Calculated properties

crystal	space group	system	method	remark	isotropic hyperfine parameter a for ⁴⁷Ti [MHz]	axial component of the ⁴⁷Ti hyperfine tensor, (A∥ − a_iso)/2 [MHz]	nuclear quadrupole coupling constant CQ of ⁴⁷Ti [MHz]	Voronoi atomic spin population ρ [electrons]
anatase TiO2	I41/amd	Bi on Ti's site, charge 0, spin 1/2, about D2d symmetry, nucleus: Ti with 6 O at 1.88 to 1.99 Å, 6.19 Å from the atom with the most spin, mean of 4 alike	PBEsol on HSE06 geometries	this charge is never the stable one	-2.30	-0.25	-10.4	0.003